DFT results

Formula & Case & Theory & Remark & Result \\
\hline
MFM capacitor at V = 0 (film: Pca21 ZrO₂ (001), both electrodes: Mo (110)) & 8 cation planes thick, bcc Mo strained to fit the film, abrupt single-domain model, polarization counted from cubic fluorite, with 1/2 H added for each outermost cation at its top interface, polarized away from the top interface & TASK on r2SCAN+rVV10 geometries & the same calculation in HSE06 missed its lab check & n-type SBH (polarization away from the interface) 1.85 eV; electron barrier height for polarization directed toward the interface 1.68 eV; p-type Schottky barrier with polarisation pointing away from the interface 3.27 eV; p-type SBH (polarization into the interface) 3.43 eV \\
a shorted capacitor of wurtzite Al0.67Sc0.33N (0001) on Mo(110) and under W(110) & 8 cation planes thick, ordered alloy with zigzag chains of the rarer cation, bcc Mo and bcc W strained to fit the film, abrupt single-domain model, polarized away from the top interface & TASK on r2SCAN+rVV10 geometries & the same calculation in HSE06 missed its lab check & n-type SBH (polarization away from the interface) 1.29 eV; electron barrier height for polarization directed toward the interface 1.77 eV; p-type Schottky barrier with polarisation pointing away from the interface 2.68 eV; p-type SBH (polarization into the interface) 2.21 eV \\
a shorted capacitor of polar (Pca21) Hf0.5Zr0.5O2 (001) between Si-ended CoSi2(001) electrodes & 8 cation planes thick, ordered alloy, fluorite-type CoSi2 strained to fit the film, abrupt single-domain model, polarization counted from cubic fluorite, with 1/2 H added for each outermost cation at its top interface, polarized away from the top interface & LDA on r2SCAN+rVV10 geometries & the same calculation in HSE06 missed its lab check; the electrode is strained by up to 5.1% & n-type SBH (polarization away from the interface) 1.05 eV; electron barrier height for polarization directed toward the interface 1.22 eV; p-type Schottky barrier with polarisation pointing away from the interface 2.91 eV; p-type SBH (polarization into the interface) 2.74 eV \\
a shorted capacitor of tetragonal (P4mm) PbTiO3 (001) on SrO-ended SrRuO3(001) and under Pt(001) & 17 cation planes thick, ending in TiO2, cubic perovskite SrRuO3 and fcc Pt strained to fit the film, abrupt single-domain model, polarized away from the top interface & PBEsol on r2SCAN+rVV10 geometries & the same calculation in HSE06 missed its lab check; carriers spilled into the film in r2SCAN+rVV10, so barriers and fields reflect a pinned band edge, not the interface & n-type SBH (polarization away from the interface) 0.53 eV; electron barrier height for polarization directed toward the interface -0.36 eV; p-type Schottky barrier with polarisation pointing away from the interface 1.11 eV; p-type SBH (polarization into the interface) 2.00 eV \\
ferroelectric o-phase (Pca21) Hf₀.₅Zr₀.₅O₂ (001) layer between two grounded Ti-terminated TiN (111) contacts & 8 cation planes thick, ordered alloy, rock-salt TiN strained to fit the film, abrupt single-domain model, polarization counted from cubic fluorite, with 1/2 O removed and 1/2 N added for each outermost cation at its top interface, polarized toward the top interface & PBEsol on r2SCAN+rVV10 geometries & the same calculation in HSE06 missed its lab check; the film became distorted at an interface & n-type SBH (polarization away from the interface) 0.84 eV; electron barrier height for polarization directed toward the interface 0.42 eV; p-type Schottky barrier with polarisation pointing away from the interface 3.18 eV; p-type SBH (polarization into the interface) 3.60 eV \\
ferroelectric o-phase (Pca21) Hf₀.₅Zr₀.₅O₂ (001) layer between two grounded O-terminated RuO₂ (100) contacts & 8 cation planes thick, ordered alloy, rutile RuO2 strained to fit the film, abrupt single-domain model, polarization counted from cubic fluorite, with 1/2 O removed and 1/2 F added for each outermost cation at its top interface, polarized away from the top interface & TASK on r2SCAN+rVV10 geometries & the same calculation in HSE06 missed its lab check; sensitive to spin & n-type SBH (polarization away from the interface) 3.69 eV; electron barrier height for polarization directed toward the interface 2.42 eV; p-type Schottky barrier with polarisation pointing away from the interface 1.63 eV; p-type SBH (polarization into the interface) 2.89 eV \\
Mo(110)/wz-Al₀.₆₇Sc₀.₃₃N(0001)/Mo(110) heterostructure under short-circuit conditions & 8 cation planes thick, ordered alloy with zigzag chains of the rarer cation, bcc Mo strained to fit the film, single domain, with Ga in place of all the outermost cations at its top interface, polarized away from the top interface & HSE06 band edges on the r2SCAN+rVV10 line-up & this method missed its lab check; an interface reacted & n-type SBH (polarization away from the interface) 0.99 eV; electron barrier height for polarization directed toward the interface 1.83 eV; p-type Schottky barrier with polarisation pointing away from the interface 3.38 eV; p-type SBH (polarization into the interface) 2.54 eV \\
MFM capacitor at V = 0 (film: Pca21 Hf₀.₅Zr₀.₅O₂ (111), both electrodes: Ru (0001)) & 6 cation planes thick, ordered alloy, hcp Ru strained to fit the film, abrupt single-domain model, polarization counted from cubic fluorite, with V in place of all the outermost cations and 1/2 O added for each outermost cation at its top interface, polarized toward the top interface & PBEsol with a finer k-mesh on r2SCAN+rVV10 geometries & the same calculation in HSE06 missed its lab check; sensitive to spin; the film became distorted at an interface & n-type SBH (polarization away from the interface) 1.64 eV; electron barrier height for polarization directed toward the interface 2.34 eV; p-type Schottky barrier with polarisation pointing away from the interface 2.37 eV; p-type SBH (polarization into the interface) 1.66 eV \\
short-circuited metal-insulator-metal stack of Pt(110), monoclinic P21/c Hf₀.₅Zr₀.₅O₂(001) and Pt(110) & 8 cation planes thick, ordered alloy, clamped to the polar phase's lattice, twofold axis a along the polar phase's long axis, fcc Pt strained to fit the film, abrupt single-domain model & PBEsol on r2SCAN+rVV10 geometries & the same calculation in HSE06 missed its lab check; the electrode is strained by up to 5.7%; an electrode reconstructed & average electron Schottky barrier of the top and bottom interfaces 1.67 eV; EF − E_VBM (mean of both interfaces) 2.12 eV \\
MFM capacitor of tetragonal (P4mm) PbZr₀.₅Ti₀.₅O₃ (001) with its Co-terminated CoAl(001) top and bottom electrodes shorted & 17 cation planes thick, ending in (Zr,Ti)O2, ordered alloy, CsCl-type CoAl strained to fit the film, abrupt single-domain model & LDA on r2SCAN+rVV10 geometries & the same calculation in HSE06 missed its lab check; sensitive to spin; a band edge is near the Fermi level in r2SCAN+rVV10, so carriers may spill into the film & n-type SBH (polarization away from the interface) 1.10 eV; electron barrier height for polarization directed toward the interface -0.02 eV; p-type Schottky barrier with polarisation pointing away from the interface 1.25 eV; p-type SBH (polarization into the interface) 2.38 eV \\
(0001)-oriented wurtzite Al₀.₈₆B₀.₁₄N between short-circuited silicon-terminated CoSi₂(111) electrodes & 8 cation planes thick, ordered alloy with zigzag chains of the rarer cation, fluorite-type CoSi2 strained to fit the film, abrupt single-domain model & PBEsol on r2SCAN+rVV10 geometries & the same calculation in HSE06 missed its lab check; the electrode is strained by up to 7.1%; an electrode reconstructed & n-type SBH (polarization away from the interface) 2.30 eV; electron barrier height for polarization directed toward the interface 2.54 eV; p-type Schottky barrier with polarisation pointing away from the interface 2.18 eV; p-type SBH (polarization into the interface) 1.94 eV \\
Pt(111)/wz-AlN(0001)/Pt(111) heterostructure under short-circuit conditions & 8 cation planes thick, fcc Pt strained to fit the film, abrupt single-domain model, with 2/3 N added for each outermost cation at its top interface, polarized away from the top interface & PBEsol on r2SCAN+rVV10 geometries & the same calculation in HSE06 missed its lab check; an electrode reconstructed & n-type SBH (polarization away from the interface) 3.28 eV; electron barrier height for polarization directed toward the interface 2.98 eV; p-type Schottky barrier with polarisation pointing away from the interface 0.93 eV; p-type SBH (polarization into the interface) 1.23 eV \\